First-principles data

According to TASK, the AuCl$_4$K$_5$ (110) surface in C2/m (12.6-Å-thick slab) has an ionization energy of 5.4 eV.